Simulation summary

amorphous InGaZnO4 (cooled at 270 K/ps), O atom (bonded to 2 In and 2 Zn at 1.99 to 2.50 Å), defect-free, quenched sample 2 by LAK on r2SCAN geometries (remark: such values missed their lab check; a learned potential made the glass; the sign means little, as η is near 1) → ¹⁷O quadrupole coupling constant (C_Q) 3.18 MHz